According to r2SCAN, rhombohedral BiEuSr2O6 (R-3, #148) has an electron effective mass of 4.60 m_0.
At the r²SCAN+rVV10 level, CsScNpS5 (Cmcm) shows an electron effective mass of 9.50 m_0.
According to r2SCAN, monoclinic Al9Mg4CuSi9O36 (P2, #3) has an electron effective mass of 0.78 m_0.
According to r²SCAN+rVV10, RbYSe2 (P63/mmc) has an electron effective mass of 0.56 m_0.
At the r2SCAN level, tetragonal SnCs (I41/acd, #142) shows an electron effective mass of 0.41 m_0.
According to r2SCAN, cubic ZnNa6F8 (Fm-3m, #225) has an electron effective mass of 0.58 m_0.
According to r²SCAN+U, orthorhombic lithium vanadyl arsenate (LiVO(AsO4)) (Pnma, #62) has an electron effective mass of 2.40 m_0.
At the r2SCAN level, monoclinic TiYO3Br (C2/m, #12) shows an electron effective mass of 6.90 m_0.
According to r2SCAN, half-Heusler IrTiSb has an electron effective mass of 0.71 m_0.
According to r2SCAN, half-Heusler hafnium nickel stannide (F-43m, #216) has an electron effective mass of 0.56 m_0.
According to r²SCAN+rVV10, LaTe2 (Immm) has an electron effective mass of 0.29 m_0.
According to r²SCAN+U, triclinic Ti4SrO8 (P-1, #2) has an electron effective mass of 2.40 m_0.
According to r2SCAN, NdCuW2O8 (P-1) has an electron effective mass of 1.60 m_0.
According to r²SCAN+U+rVV10, monoclinic GaFe2Cl8 (Cm, #8) has an electron effective mass of 11.00 m_0.
At the r²SCAN+rVV10 level, Rb4Y3UTe8 (R-3m) shows an electron effective mass of 0.51 m_0.
At the r2SCAN level, LiCu2F5 (Cmcm) shows an electron effective mass of 7.60 m_0.
At the r²SCAN+U level, monoclinic PuUTl2Br8 (P2/m, #10) shows an electron effective mass of 25.00 m_0.
At the r²SCAN+rVV10 level, rhombohedral RbAsPo2 (R-3m, #166) shows an electron effective mass of 0.06 m_0.
According to r²SCAN+rVV10, monoclinic PbTl2Rb2Cl6 (C2/m, #12) has an electron effective mass of 0.66 m_0.
At the r²SCAN+rVV10 level, monoclinic C19H16AuClN2 (Cc, #9) shows an electron effective mass of 6.20 m_0.
At the r2SCAN level, BaTeF6 (C2/m) shows an electron effective mass of 2.10 m_0.
At the r2SCAN level, cubic cadmium pyroantimonate (Cd2Sb2O7) (Fd-3m, #227) shows an electron effective mass of 0.23 m_0.
At the r²SCAN+U level, triclinic Ca(VO)2(PO4)2·4H2O (P1, #1) shows an electron effective mass of 13.00 m_0.
At the r²SCAN+rVV10 level, AuGaSe2 (Cc) shows an electron effective mass of 0.29 m_0.
At the r2SCAN level, monoclinic CuYCaS3 (P21/m, #11) shows an electron effective mass of 0.55 m_0.
According to r²SCAN+rVV10, monoclinic ZnTlNaCl4 (P21/m, #11) has an electron effective mass of 1.10 m_0.
At the r²SCAN+rVV10 level, Tl2PuI4Br2 (C2/m) shows an electron effective mass of 7.50 m_0.
According to r²SCAN+U, orthorhombic CoBaO2Cl (Cmcm, #63) has an electron effective mass of 2.00 m_0.
At the r²SCAN+rVV10 level, monoclinic Ba6AsP2Cl3 (C2/m, #12) shows an electron effective mass of 0.47 m_0.
According to r²SCAN+U+rVV10, rhombohedral CrHgBr3 (R-3, #148) has an electron effective mass of 4.00 m_0.
According to r2SCAN, orthorhombic AlInMgS4 (Imma, #74) has an electron effective mass of 0.33 m_0.
According to r2SCAN, orthorhombic AuLuPbS3 (Cmcm, #63) has an electron effective mass of 0.43 m_0.